Computed values

crystal  symmetry  theory  result
cubic CdRbF<sub>3</sub>  Pm-3m, #221  r2SCAN, of the electrons alone, at long wavelengths  birefringence 0.000; refractive index 1.520
rhombohedral AlNaS<sub>2</sub>  R-3m, #166  r2SCAN+rVV10, averaged at 300 K  mean hole mass 1.17 mₑ
monoclinic GaHCl<sub>2</sub>  C2/c, #15  r2SCAN+D4  net magnetic moment 0.00 μB/atom
tetragonal Ni<sub>3</sub>LaSrAs<sub>3</sub>O  P4/nmm, #129  r2SCAN meta-GGA  volume 17.9 Å³/atom